First-principles data

B3LYP-D4/C-PCM gives the first intermediate in the aqueous cleavage of the Si-N bond of Si(OSiH3)3-NHSiH3 (a cluster model of silicon oxynitride) by HF2⁻ (3 further explicit waters, etchant at 1 mol/L, associative path; at this point: adduct) a d(Si–N) for the bond to the leaving group of 1.749 angstrom, a Si–F bond distance (new bond) of 1.764 angstrom and a ∠(new ligand–central atom–leaving group) of 89 deg.

B3LYP-D4/C-PCM predicts that transition state 2 of the aqueous Si(NH2)2(OH)-NH2 + HF reaction (Si-N cleavage, silicon nitride cluster model) (3 further explicit waters, etchant at 1 mol/L, associative path; at this point: Si-N breaks) has a d(Si–N) for the bond to the leaving group of 3.088 angstrom and an imaginary-mode frequency νi (magnitude) of 101 cm⁻¹.